NiCu in Pm-3m / PBEsol+DMFT / largest lasting moment of a d shell in the paramagnet: 0.269 μB / largest instantaneous moment of a d shell: 0.991 μB / mass enhancement of the quasiparticles: 2.053
VAu<sub>2</sub> in Immm, lattice parameters set to TaAu<sub>2</sub> values / PBEsol+DMFT / largest lasting moment of a d shell in the paramagnet: 2.471 μB / largest instantaneous moment of a d shell: 2.926 μB
CoO2 in R-3m / PBEsol+DMFT / largest lasting moment of a d shell in the paramagnet: 0.657 μB / largest instantaneous moment of a d shell: 1.559 μB / mass enhancement of the quasiparticles: 1.906
SmNiO<sub>3</sub> in Pm-3m / PBEsol+DMFT / largest lasting moment of a d shell in the paramagnet: 0.447 μB / largest instantaneous moment of a d shell: 1.298 μB / mass enhancement of the quasiparticles: 2.366
orthorhombic CaVO<sub>3</sub> / PBEsol+DMFT / largest lasting moment of a d shell in the paramagnet: 0.410 μB / largest instantaneous moment of a d shell: 1.573 μB / mass enhancement of the quasiparticles: 1.648
Ba2HfNbO6 in No. 225, under biaxial strain of +3% in the (111) plane, other dimensions fixed / PBEsol+DMFT / largest lasting moment of a d shell in the paramagnet: 0.504 μB / largest instantaneous moment of a d shell: 1.489 μB / mass enhancement of the quasiparticles: 1.597
VPt2Se3Te3 in P31m / PBEsol+DMFT / largest lasting moment of a d shell in the paramagnet: 1.764 μB / largest instantaneous moment of a d shell: 2.370 μB / mass enhancement of the quasiparticles: 2.692
BaRhSO<sub>6</sub> in P312, +1.5% shear deformation between [0001] and [11-20] / PBEsol+DMFT / largest lasting moment of a d shell in the paramagnet: 0.772 μB / largest instantaneous moment of a d shell: 1.399 μB
NbCo<sub>4</sub>Al<sub>3</sub> in I4/mmm / PBEsol+DMFT / largest lasting moment of a d shell in the paramagnet: 0.339 μB / largest instantaneous moment of a d shell: 1.699 μB / mass enhancement of the quasiparticles: 1.643
K<sub>2</sub>FeRuO<sub>6</sub> in R3m, -1.5% uniaxial deformation along [0001] / PBEsol+DMFT / largest lasting moment of a d shell in the paramagnet: 1.666 μB / largest instantaneous moment of a d shell: 2.280 μB
FePt<sub>3</sub>Ni<sub>2</sub> in P1, Cm ordering / PBEsol+DMFT / largest lasting moment of a d shell in the paramagnet: 2.804 μB / largest instantaneous moment of a d shell: 2.970 μB
NiAgCu<sub>6</sub> in Pmm2, +1% equibiaxial strain in (010) / PBEsol+DMFT / largest lasting moment of a d shell in the paramagnet: 0.187 μB / largest instantaneous moment of a d shell: 0.983 μB / mass enhancement of the quasiparticles: 1.330
Mg<sub>2</sub>MnBr<sub>6</sub> in R-3 / PBEsol+DMFT / largest lasting moment of a d shell in the paramagnet: 4.867 μB / largest instantaneous moment of a d shell: 4.881 μB
Mn<sub>3</sub>AlTe<sub>6</sub> in Pm, at 1.5 GPa / PBEsol+DMFT / largest lasting moment of a d shell in the paramagnet: 3.545 μB / largest instantaneous moment of a d shell: 3.698 μB
HfZr<sub>3</sub>Co<sub>4</sub>Pd<sub>4</sub>In<sub>4</sub> in P-43m, lattice parameters set to HfZr<sub>3</sub>Co<sub>4</sub>Ni<sub>4</sub>In<sub>4</sub> values / PBEsol+DMFT / largest lasting moment of a d shell in the paramagnet: 0.756 μB / largest instantaneous moment of a d shell: 1.533 μB / mass enhancement of the quasiparticles: 2.095
CdCr<sub>2</sub>TiO<sub>6</sub> in R3 / PBEsol+DMFT / largest lasting moment of a d shell in the paramagnet: 2.904 μB / largest instantaneous moment of a d shell: 3.049 μB
Fe7Ni in Fm-3m / PBEsol+DMFT (remark: not the ground state) / largest lasting moment of a d shell in the paramagnet: 1.785 μB / largest instantaneous moment of a d shell: 2.393 μB / mass enhancement of the quasiparticles: 4.202
V<sub>2</sub>MoO<sub>6</sub> in P-31m, lattice parameters set to Ta<sub>2</sub>MoO<sub>6</sub> values / PBEsol+DMFT / largest lasting moment of a d shell in the paramagnet: 1.895 μB / largest instantaneous moment of a d shell: 2.169 μB
NbPt<sub>2</sub> in Fd-3m / PBEsol+DMFT / largest lasting moment of a d shell in the paramagnet: 0.316 μB / largest instantaneous moment of a d shell: 1.801 μB / mass enhancement of the quasiparticles: 1.165
PtNiF<sub>2</sub> in R-3m, biaxially strained by +3.6% in the (0001) plane, cell otherwise fixed / PBEsol+DMFT / largest lasting moment of a d shell in the paramagnet: 1.929 μB / largest instantaneous moment of a d shell: 1.947 μB
CoNiCu in P3m1, at 12 GPa / PBEsol+DMFT / largest lasting moment of a d shell in the paramagnet: 0.814 μB / largest instantaneous moment of a d shell: 1.589 μB / mass enhancement of the quasiparticles: 2.137
Pd<sub>4</sub>Cu in I4/m / PBEsol+DMFT / largest lasting moment of a d shell in the paramagnet: 0.110 μB / largest instantaneous moment of a d shell: 0.680 μB / mass enhancement of the quasiparticles: 1.185
V<sub>3</sub>Te<sub>4</sub> in C2/m / PBEsol+DMFT / largest lasting moment of a d shell in the paramagnet: 2.346 μB / largest instantaneous moment of a d shell: 2.768 μB
CrPt<sub>2</sub>Cd in P4/mmm, -2.4% uniaxial deformation along [110] / PBEsol+DMFT / largest lasting moment of a d shell in the paramagnet: 3.379 μB / largest instantaneous moment of a d shell: 3.649 μB
SrCuO2 in Cmmm / PBEsol+DMFT / largest lasting moment of a d shell in the paramagnet: 0.000 μB / largest instantaneous moment of a d shell: 0.878 μB
MoCr3B4 in Pm / PBEsol+DMFT / largest lasting moment of a d shell in the paramagnet: 0.347 μB / largest instantaneous moment of a d shell: 1.927 μB / mass enhancement of the quasiparticles: 1.290
NiTiO<sub>3</sub> in R32, -3% equibiaxial strain in (0001) / PBEsol+DMFT (remark: not the ground state) / largest lasting moment of a d shell in the paramagnet: 1.830 μB / largest instantaneous moment of a d shell: 1.883 μB
Ti<sub>4</sub>GaC<sub>2</sub>O in P-6m2 / PBEsol+DMFT / largest lasting moment of a d shell in the paramagnet: 0.076 μB / largest instantaneous moment of a d shell: 1.556 μB / mass enhancement of the quasiparticles: 1.148
VCrP in P-62m / PBEsol+DMFT / largest lasting moment of a d shell in the paramagnet: 0.232 μB / largest instantaneous moment of a d shell: 1.908 μB / mass enhancement of the quasiparticles: 1.294
PtMoO<sub>4</sub> in Pnc2 / PBEsol+DMFT / largest lasting moment of a d shell in the paramagnet: 0.118 μB / largest instantaneous moment of a d shell: 1.604 μB / mass enhancement of the quasiparticles: 1.114
Hf<sub>3</sub>TiBi<sub>2</sub>As<sub>2</sub> in P-6m2 / PBEsol+DMFT / largest lasting moment of a d shell in the paramagnet: 0.131 μB / largest instantaneous moment of a d shell: 1.663 μB / mass enhancement of the quasiparticles: 1.100
WMo<sub>2</sub>Se<sub>4</sub>Te<sub>2</sub> in P-6m2 / PBEsol+DMFT / largest lasting moment of a d shell in the paramagnet: 0.000 μB / largest instantaneous moment of a d shell: 1.767 μB